Calculated properties

compound	space group	system	method	result
chalcopyrite-type BeSiP2	-	-	evGW0	calculated band gap 2.19 eV
C54-TiSi2	-	elements: metals	r²SCAN	energy of the cheapest swap of two unlike atoms 4.03 eV
Al3 Cd1 Sb3 Te1	R3m, #160	-	r2SCAN+rVV10	volume 30.5 Å³/atom
KDyO2	R-3m	-	r²SCAN	energy of formation -3.04 eV/atom
Sr4MoO6	R-3c	-	r²SCAN	calculated band gap 0.48 eV
Mg1 Zr2	R-3m, #166	-	r2SCAN+rVV10	energy of formation 0.05 eV/atom
ThSi2-type YSi2 (112)	-	slab: large	r²SCAN	adsorption energy of H by r2SCAN -0.018 eV
Au1 Mn6 O24 P7	P2_1/m, #11	neutral oxygen vacancy defect (Vac_{O})	r2SCAN+U	change of the net moment by a vacancy 0.00 μB